[DFT (r2SCAN)] NiAg8 (I4/mmm), +6.75% shear strain between [001] and [100]: mean distance to the nearest neighbour = 2.754 Å, shortest distance from Ni to its first shell of neighbours = 2.742 Å, longest distance from Ni to its first shell of neighbours = 2.878 Å
[DFT (r2SCAN)] Hg6S2SeTe3 (P3m1, no. 156), at the lattice parameters of Cd6S2SeTe3: mean distance to the nearest neighbour = 2.652 Å, mean distance from the Hg site to its 4 nearest neighbours = 2.718 Å
[DFT (r2SCAN)] ordered Ta0.5Nb0.5Ir3 (P-6m2, no. 187), +4.5% equibiaxial strain in (0001), other strain components zero: mean distance to the nearest neighbour = 2.781 Å, shortest distance from Ir to its first shell of neighbours = 2.773 Å, longest distance from Ir to its first shell of neighbours = 2.950 Å
[DFT (r2SCAN)] SrLuAgSSe2 (Cmcm, no. 63), at the lattice parameters of SrScAgSSe2: mean distance to the nearest neighbour = 2.651 Å, mean distance from the Lu site to its 6 nearest neighbours = 2.818 Å
[HSE06+D3] C2N4O4Se3 (C2/c), on the lattice of C2N4O4S3: mean distance to the nearest neighbour = 1.435 Å, mean distance from the Se site to its 2 nearest neighbours = 1.768 Å
[DFT (r2SCAN)] Hf2ZrSiO8 (P-42m, no. 111), at the lattice parameters of Hf2ZrTiO8: mean distance to the nearest neighbour = 1.907 Å, mean distance from the Si site to its 4 nearest neighbours = 1.681 Å
[DFT (PBEsol)] Ti2MnNi2CoAl2 (P-4m2, no. 115), at the lattice parameters of Ti2MnRh2CoAl2: mean distance to the nearest neighbour = 2.561 Å, mean distance from the Ni site to its 8 nearest neighbours = 2.561 Å
[DFT (PBEsol)] La2Cu4P3 (I-4m2, no. 119), at the lattice parameters of La2Pd4P3: mean distance to the nearest neighbour = 2.523 Å, mean distance from the Cu site to its first shell of neighbours = 2.453 Å
[DFT (r2SCAN)] Ti4B3C (Pm-3m), on the lattice of Hf4B3C: mean distance to the nearest neighbour = 2.386 Å, mean distance from the Ti site to its 6 nearest neighbours = 2.386 Å
[DFT (r2SCAN)] VAu4 (C2/m, no. 12), +2.4% [010]/[100] shear strain: mean distance to the nearest neighbour = 2.810 Å, shortest distance from Au to its first shell of neighbours = 2.809 Å, longest distance from Au to its first shell of neighbours = 3.021 Å
[DFT (r2SCAN)] Ba2PtO2F2 (I4/mmm, no. 139), -3.6% equibiaxial strain in (110), other strain components zero: mean distance to the nearest neighbour = 2.337 Å, shortest distance from Ba to its first shell of neighbours = 2.563 Å, longest distance from Ba to its first shell of neighbours = 2.754 Å
[DFT (r2SCAN)] BaZnSb2 (P4/nmm), +2.4% biaxial strain in the (001) plane, other dimensions held: mean distance to the nearest neighbour = 3.108 Å, shortest distance from Ba to its first shell of neighbours = 3.630 Å, longest distance from Ba to its first shell of neighbours = 3.955 Å
[DFT (r2SCAN)] HfZrTiNi4As3P (Pm, no. 6), +2% equibiaxial strain in (001), other strain components zero: mean distance to the nearest neighbour = 2.440 Å, shortest distance from As to its first shell of neighbours = 2.383 Å, longest distance from As to its first shell of neighbours = 2.801 Å
[DFT (r2SCAN)] Hf7Rh6 (R-3m, no. 166), at the lattice parameters of Ta7Rh6: mean distance to the nearest neighbour = 2.663 Å, mean distance from the Hf site to its first shell of neighbours = 2.956 Å
[hybrid DFT (HSE06)] Cd2Zn3Se3Te2 (Cm), on the lattice of Mg2Zn3Se3Te2: mean distance to the nearest neighbour = 2.521 Å, mean distance from the Cd site to its 4 nearest neighbours = 2.689 Å
[DFT (PBEsol)] Ag5Pt4Ni (Pmmm, no. 47), at the lattice parameters of Co5Pt4Ni: mean distance to the nearest neighbour = 2.541 Å, mean distance from the Ag site to its 12 nearest neighbours = 2.602 Å